Crystal; Space group; System; Functional; Atomic volume [Å³/atom]
InAl₂N₃ (indium aluminum nitride); P6₃mc; -; r2SCAN; 12.1
V₂B (vanadium boride); I4/m; no spin; r2SCAN; 10.4
Ba₄Ti₃O₁₀ (barium titanium oxide); Fmm2; -; HSE06; 13.9
BiScTe₃ (bismuth scandium telluride); P2₁/m; -; r2SCAN+rVV10; 33.1
Ge1 Hf4 O32 Sr23; Cmmm; no spin; r2SCAN; 17.2
Cs₂HgSnTe₄ (cesium mercury tin telluride); I4̄2m; -; r2SCAN+rVV10; 38.8
Ca7ZnZr8(BO3)16; R-3; -; PBE0; 11.2
AlO(HNO3)13(XeF2)16(NO3)2(OH)·H2O; Cm; -; r2SCAN+D4; 14.8
inverse perovskite La₃InO; -; -; r2SCAN; 26.3
HfMnSi2; Pbam; no spin; r2SCAN; 14.0
Ru₄AlGe₃ (ruthenium aluminum germanide); P4/mmm; -; r2SCAN; 13.5
As4Te3S3; Pmc21; -; r2SCAN+rVV10; 25.4
Rb₃Pd₄F₁₂ (rubidium palladium fluoride); Im3̄m; -; r2SCAN+rVV10; 15.7
As1 Cd1 Cu1 O4; Cmcm; -; r2SCAN; 12.5
La2 Mg1 O12 Sr2 Ti3; P1; -; HSE06; 12.0
Ag4 S5 Te1; P1; -; r2SCAN+rVV10; 21.3